| Formula | Space group | Functional | Result |
|---|---|---|---|
| Sr2Bi2O5 | P21/c | r2SCAN | average Sr Bader charge 1.61 e; average Bi Bader charge 1.72 e; average O Bader charge -1.33 e |
| Tl2CN2 | P-1 | r2SCAN+rVV10 | average Tl Bader charge 0.64 e; average C Bader charge 1.69 e; average N Bader charge -1.48 e |
| GePd4 | #65 | r2SCAN | average Pd Bader charge -0.15 e; average Ge Bader charge 0.60 e |
| BO3Y | #40 | r2SCAN | average Y Bader charge 2.32 e; average B Bader charge 2.41 e; average O Bader charge -1.57 e |